| crystal | space group | theory | result |
|---|---|---|---|
| C24H32N10O10Zn | P-1 | r²SCAN+rVV10 | heat of formation -0.39 eV per atom |
| NiCr(PO4)2 | P1 | r²SCAN+U shifted to the HSE06 gap | n(0) 2.40; high-frequency dielectric constant ε_∞ 5.78; refractive index at 589 nm 1.66; long-wavelength refractive-index anisotropy 0.408; birefringence (λ = 589 nm) 0.173; E_onset (direct absorption, α = 1/μm) 0.97 eV |
| ZnAl2SeS3 | P1 | r²SCAN shifted to the HSE06 gap | E_onset (direct absorption, α = 1/μm) 4.11 eV; theoretical excess of the optical onset over the energy gap 0.23 eV; E_onset (direct absorption, α = 10/μm) 4.78 eV; direct contribution to the absorption coefficient at 589 nm 0.00 per μm; ideal solar cell efficiency η (thickness L = 0.5 μm, direct absorption) 0.0 % |
| Hf4CuInC2 | P-6m2 | r²SCAN | N(E_F) 0.57 per eV per atom |
| C17H13ClCuN4O4 | P-1 | r²SCAN+rVV10 | ΔE_hull 300 meV atom⁻¹; E_coh 5.10 eV per atom; calculated density 1.81 g cm⁻³ |
| SrIrPd2Al4 | R-3m | r²SCAN | D(E_F) with spin-orbit interaction 0.46 per eV per atom |
| La2MoO5 | P4/m | r²SCAN+U | band-gap shift per unit pressure -17.2 meV/GPa; theoretical band-gap deformation potential dE_g/d ln V 2.24 eV; theoretical V(∂E_g^dir/∂V) 2.24 eV; logarithmic derivative of the magnetic moment with respect to volume 3.85; B 130 GPa |
| K3PuO4(OH)2·2H2O | P2_1/c | r²SCAN+U | ΔE_hull 0.0 meV atom⁻¹; calculated density 3.79 g cm⁻³ |
| LaFeGeSi | P2_1/m | r²SCAN | C46 2.6 GPa |
| Ba5I2O12 | Pnma | r²SCAN | r2SCAN gap without SOC 3.50 eV |
| LaRh2B2N | I4/mmm | r²SCAN | lanthanum 5d density of states at the Fermi energy per eV per lanthanum atom 0.29; lanthanum 4f density of states at the Fermi energy per eV per lanthanum atom 0.042; rhodium 4d density of states at the Fermi energy per eV per rhodium atom 0.12; boron 2p density of states at the Fermi energy per eV per boron atom 0.092; nitrogen 2p density of states at the Fermi energy per eV per nitrogen atom 0.054 |
| La6SiP2S3 | C2/m | r²SCAN+rVV10 | C46 -10.0 GPa |
| MgZnMnF6 | P-31c | r²SCAN+U | mean atomic volume 11.7 Å^3/atom |
| UNiC2 | P4/nmm | r²SCAN | interband part of Im ε(ω) at a photon energy of 0.5 eV 34; interband part of Im ε(ω) at a photon energy of 0.75 eV 41; interband part of Im ε(ω) at a photon energy of 1 eV 35; interband part of Im ε(ω) at a photon energy of 1.25 eV 32; interband part of Im ε(ω) at a photon energy of 1.5 eV 28; interband part of Im ε(ω) at a photon energy of 2 eV 21 |
| CaMgSe2 | R3m | r²SCAN | theoretical minimum direct band gap 3.13 eV |
| Tl2PbIn2Cl6 | C2/m | r²SCAN+rVV10 | number of 5s electrons per indium atom in filled states 1.8; barycentre of the filled part of the In 5s band referenced to the valence band edge E_v -2.53 eV; number of 5p electrons per indium atom in filled states 0.9; number of 3p electrons per chlorine atom in filled states 5.4; barycentre of the filled part of the Cl 3p band referenced to the valence band edge E_v -2.97 eV |